Simulation summary

[r2SCAN] IrRbF₆ [P1̄, triclinic]: formation energy per atom = -2.15 eV per atom
[r2SCAN] Zn₂Au₂Cu₂Pd [C2/m, monoclinic]: formation energy per atom = -0.20 eV per atom
[r2SCAN] In₂Au₄Ca₃ [C2/m, monoclinic]: formation energy per atom = -0.74 eV per atom
[r2SCAN] Mn3Co3Ga2 [Pmmm]: formation energy per atom = -0.21 eV per atom
[r2SCAN+rVV10] BiAgRbCl₆ [C2, monoclinic]: formation energy per atom = -1.24 eV per atom
[r2SCAN] Sn₂AgMg [P4/mmm, tetragonal]: formation energy per atom = 0.03 eV per atom
[r2SCAN] AgPd₂Rh [P4/mmm, tetragonal]: formation energy per atom = 0.03 eV per atom
[r2SCAN+rVV10] Sc₂TmTl₃Se₆ [C2/m, monoclinic]: formation energy per atom = -1.50 eV per atom
[r2SCAN] SnNb₄C₂Se [P6̄m2, hexagonal]: formation energy per atom = -0.63 eV per atom
[r2SCAN+rVV10] Cs3ScU2Se6 [C2/m]: formation energy per atom = -1.69 eV per atom
[r2SCAN+rVV10] V₃RhS₈ [C2, monoclinic]: formation energy per atom = -0.91 eV per atom
[r2SCAN] AgZn4Ga [F-43m]: formation energy per atom = 0.07 eV per atom